Relaxed structures from a DFT study of S on C's site next to interstitial F in SiC (P63mc); 4H polytype, on the hexagonal site of C

They can include metastable forms, forms that only their symmetry keeps from distorting, and reference structures, such as a clean host or a free molecule. Many lattices were held, and may come from another functional. Learned potentials proposed many of the starting structures, and made any amorphous part.

A supercell with the defect (79 C, 1 F, 1 S and 80 Si atoms, net moment 1 μB), relaxed in HSE06:
161
Lattice="-6.1558 10.6622 0 7.6948 -2.6655 -10.0772 -12.3116 -5.3311 0" pbc="T T T"
Si 1.546 -2.644 -10.065
Si 4.619 -2.632 -10.068
Si -6.207 -0.044 -10.053
Si -3.074 -0.018 -10.065
Si 1.571 2.657 -10.074
Si 0.01 5.336 -10.073
Si 0.046 -0.032 -10.048
Si -4.838 2.539 -9.982
Si -1.303 2.53 -9.976
Si -3.077 5.771 -9.896
C -6.154 -5.325 -8.195
C -3.074 -5.332 -8.196
C -7.699 -2.668 -8.193
C -4.615 -2.661 -8.201
C -1.535 -2.663 -8.195
C 1.532 -2.654 -8.174
C 4.63 -2.654 -8.182
C -9.239 -0.004 -8.188
C -6.175 -0.014 -8.168
C -3.074 -0.002 -8.181
C 0.017 -0.006 -8.164
C 3.077 -0.001 -8.189
C -10.774 2.664 -8.193
C -7.699 2.659 -8.196
C -4.637 2.656 -8.153
C 1.546 2.664 -8.182
C -6.15 5.334 -8.193
C -0.001 5.33 -8.187
C -1.517 2.659 -8.148
C -3.073 5.355 -8.104
Si -4.618 -6.221 -7.568
Si -6.156 -3.548 -7.577
Si -3.076 -3.549 -7.579
Si -0.002 -3.546 -7.557
Si -4.622 -0.889 -7.561
Si -1.529 -0.893 -7.555
Si 4.617 -0.887 -7.568
Si -9.239 1.773 -7.562
Si 3.08 1.772 -7.556
Si -7.69 4.438 -7.574
Si 1.539 4.439 -7.554
Si -0.003 7.113 -7.557
Si -7.709 -0.9 -7.547
Si 1.541 -0.89 -7.538
Si -6.184 1.758 -7.53
Si -3.077 1.768 -7.549
Si 0.027 1.762 -7.53
Si -4.62 4.448 -7.542
Si -1.532 4.448 -7.534
Si -3.075 7.147 -7.538
C -7.715 -6.226 -5.686
C -9.237 -3.557 -5.66
C -6.161 -3.542 -5.69
C -3.078 -3.543 -5.692
C -10.776 -0.89 -5.658
C -7.703 -0.892 -5.657
C -4.62 -0.88 -5.671
C -1.54 -0.887 -5.661
C -12.321 1.773 -5.668
C -9.233 1.773 -5.672
C -6.164 1.771 -5.651
C -3.08 1.779 -5.661
C -10.775 4.443 -5.676
C -7.679 4.43 -5.692
C -4.618 4.439 -5.657
C -1.538 4.441 -5.651
C -6.158 7.105 -5.661
C 1.535 -0.891 -5.649
C 0.003 1.773 -5.645
C -3.084 7.119 -5.645
Si -6.187 -5.326 -5.102
Si -4.618 -2.654 -5.075
Si -10.776 2.654 -5.053
Si -9.205 5.334 -5.104
Si -10.77 -2.664 -5.031
Si -7.698 -2.666 -5.044
Si -1.539 -2.664 -5.047
Si -12.312 0.002 -5.032
Si -9.236 0.001 -5.035
Si -6.162 -0.003 -5.037
Si -3.079 0.001 -5.041
Si -0.001 -0.003 -5.03
Si 3.071 -0.003 -5.038
Si -7.7 2.664 -5.036
Si -4.62 2.666 -5.037
Si -1.538 2.666 -5.032
Si -6.154 5.328 -5.042
Si -3.078 5.337 -5.038
Si -4.62 7.997 -5.029
Si -1.543 7.999 -5.034
C -9.147 5.358 -3.251
C -7.701 -2.658 -3.151
C -4.616 -2.659 -3.18
C -6.154 -0.001 -3.15
C -3.081 0.002 -3.152
C -10.772 2.612 -3.189
C -7.69 2.665 -3.151
C -4.615 2.667 -3.153
C -6.139 5.328 -3.152
C -12.397 5.359 -3.249
C -7.688 8.008 -3.154
C -9.252 -5.334 -3.148
C -10.772 -2.664 -3.145
C -12.316 -0.008 -3.146
C -9.227 -0.004 -3.146
C -0.006 0.002 -3.144
C -13.852 2.667 -3.149
C -1.541 2.663 -3.147
C -3.074 5.33 -3.149
C -4.622 7.996 -3.142
Si -10.771 6.177 -2.761
Si -7.72 -4.434 -2.55
Si -7.667 6.23 -2.55
Si -10.782 -4.441 -2.521
Si -12.314 -1.778 -2.519
Si -9.233 -1.772 -2.519
Si -6.157 -1.775 -2.53
Si -3.074 -1.774 -2.531
Si -13.85 0.892 -2.523
Si -10.77 0.877 -2.532
Si -7.69 0.895 -2.517
Si -4.617 0.894 -2.523
Si -1.542 0.891 -2.516
Si -15.39 3.549 -2.521
Si -12.3 3.565 -2.526
Si -9.242 3.564 -2.526
Si -6.154 3.55 -2.52
Si -3.077 3.555 -2.521
Si -4.608 6.218 -2.521
Si -6.155 8.891 -2.517
F -10.776 4.543 -1.828
C -10.787 -4.441 -0.626
C -12.308 -1.773 -0.626
C -9.233 -1.777 -0.624
C -6.195 -1.74 -0.635
C -13.858 0.87 -0.625
C -10.767 0.885 -0.63
C -7.684 0.889 -0.619
C -4.616 0.903 -0.631
C -1.533 0.906 -0.624
C -15.406 3.548 -0.622
C -12.384 3.49 -0.583
C -9.162 3.493 -0.587
C -6.138 3.552 -0.621
C -3.073 3.551 -0.625
C -13.884 6.219 -0.634
C -7.656 6.223 -0.634
C -4.605 6.218 -0.625
C -9.188 8.928 -0.633
C -6.157 8.886 -0.622
S -10.76 6.39 -0.52
Si -13.845 -2.658 -0.004
Si -10.775 -2.663 -0.006
Si -7.702 -2.659 0
Si -12.308 0 -0.01
Si -9.227 0.003 -0.005
Si -0.01 0.002 -0.003
Si -4.607 2.668 -0.003
Si -15.427 5.321 -0.006
Si -3.078 5.32 -0.004
Si -4.628 7.992 0
